When a neutral Bi vacancy in Ag3BiSe4 (C2/m) (Bi-rich growth conditions) is calculated with DFT (r2SCAN) (remark: ends as Ag on Bi's site beside a vacancy of Ag), the change of net moment is 0.0 μB. When vacancy-ordered double perovskite Cs2I6Pd is calculated with HSE06 + SOC, the undoped carriers of each sign (300 K) is 1.5e+16 per cm³. When Ca2MnO4 (I4/mmm) is calculated with DFT (r2SCAN), the Neel temperature is 101 K, the mean field temperature is 271 K, the magnon bandwidth is 46 meV and the fastest magnon speed is 18 km/s. As measured, Ca2MnO4 (I4/mmm) has a Néel temperature of 114 K (tetragonal). When V6Ru5Ir (P2/m) is calculated with DFT (r2SCAN), the field gradient Vzz (Ir) is -5.75 ×10²¹ V/m², the field gradient's asymmetry (Ir) is 0.99, the quadrupole coupling size (Ir) is 113 MHz and the highest NQR line (Ir) is 65.2 MHz. We ran hybrid DFT (HSE06) on F2Mn3O4 (P2_1/c) and found that its theoretical least direct gap is 1.29 eV. We ran DFT (r2SCAN) on ferroelectric RDP (rubidium dihydrogen orthophosphate) and found that its rms displacement along one axis at 298 K (Rb) is 0.147 Å, its rms displacement along one axis at 298 K (H) is 0.168 Å, its rms displacement along one axis at 298 K (P) is 0.120 Å and its rms displacement along one axis at 298 K (O) is 0.143 Å. When CrRh3Ti4 (P4/mmm) is calculated with r2SCAN + SOC, the magnetic anisotropy constant is 0.0065 MJ/m³ and the magnetic anisotropy energy is 0.0047 meV per magnetic atom. We ran DFT (r2SCAN) on BaIn5PdPt (Imm2) and found that its field gradient Vzz (Pt) is 2.84 ×10²¹ V/m² and its field gradient's asymmetry (Pt) is 0.17.